r²SCAN+rVV10 gives the reaction Cl* + H* → HCl(g) (recombinative desorption) at neighbouring atoms of two dimers in one row (Si-Cl and Si-H) on otherwise clean Si(001)-2×1, strained by +3.0% in its plane (2.51 nm² cell) (remark: a bare dimer is flat rather than buckled in some state; on this stretched face a flat dimer may be lower; the saddle may be that of another motion) a ΔE_ZPE of activation of -0.06 eV.
rev-vdW-DF2//r²SCAN+rVV10 predicts that the reaction HfCl4 → HfCl3* + Cl* at a full inhibitor layer of diethyl disulfide (bound by Et2S2 → 2 C2H5S*; 2.7 per nm²), less one molecule per cell, on W (110), bare (1.48 nm² surface unit cell) (remark: not checked against measurements; the inhibitors move aside, over an unknown barrier; the top may be a constrained point on the way into the layer) has an apparent activation energy relative to the separated reactants of -0.48 eV and a transition-state energy difference between the inhibited and uninhibited surfaces (inhibited − uninhibited, each at its best site) of 2.14 eV.
r²SCAN + Landauer transport predicts that B at the (21-31) twin boundary in hcp Ru (interstitial, 1.07 solute atoms per nm²) (remark: this method missed its lab check on pure metals' clean boundaries; may not be converged) has a solute-induced increase in specific grain boundary resistance of -0.015 fΩ m², an area-specific resistance of 0.752 fΩ m², a mean reflection coefficient for electrons of 53.3 % and an areal Landauer conductance of 0.7088 ×10¹⁵ S/m².
HSE06-D3(BJ)//r²SCAN+rVV10 with a CCSD(T) cluster correction predicts that the etch step (*C)3Si(OH) + HF(g) + H2O(g) → (*C)3SiF + H2O(g) + H2O(g) (HF replacing OH, with H2O as the proton's relay) on (0001)-oriented 4H-SiC whose topmost Si atoms each carry one OH (0.98 nm² supercell) (remark: r2SCAN+rVV10 missed its lab check on barriers; on the hexagonally stacked one of this polytype's two terraces) has an E_act (adsorbed reactants → TS) of 1.70 eV, an ETS (relative to separated reactants) of 0.83 eV and an Ea,rev (from adsorbed products) of 1.93 eV.
HSE06+rVV10 on r²SCAN+rVV10 geometries predicts that one Cd atom on free-standing pristine monolayer 1H-MoTe2 (remark: not checked against measurements; assumes that the spin changes freely) has a permeation barrier across the sheet, referenced to the landing site of 3.06 eV.
ωB97X-D3(BJ) gives gaseous GaH2(NHtBu) (name: (tert-butylamido)dihydridogallium) a centre-to-ligand Ga–H distance of 1.564 Å, a Ga–N distance of 1.816 Å, a ∠H–Ga–H of 125 deg, a smallest angle between Ga–H and Ga–N bonds at the same Ga atom of 114 deg and a maximum H-Ga-N angle of 121 deg.
DFT-r2SCAN predicts that Mo on Ru's site in RuTi [Pm-3m] has a q_Bader(Mo) of -0.85 e, a μ(Mo) of 0.0 μB, a relaxation volume ΔV_rel of 2.3 Å^3, a d_min(Mo-Ti) of 2.65 Å and a d_min(Mo-Ru) of 3.09 Å.
transition-state theory on optB88-vdW//r²SCAN+rVV10 gives the reaction MoF6 → MoF5* + F* at a full inhibitor layer of butylphosphonic acid (bound by BuPO3H2 + OH* → PC4H10O3* + H2O; 3.4 per nm²), less one molecule per cell, on amorphous SiO2 with 4.1×10¹⁴ OH/cm² (1.45 nm² slab cell, gas phase at 10 Pa) (remark: not checked against measurements; an unconfirmed saddle; one patch of a glass that a learned potential made; the slab has a lower form; with estimated vibrations) a log10 of the rate constant from the adsorbed state in s⁻¹ at 400 °C of 1.9.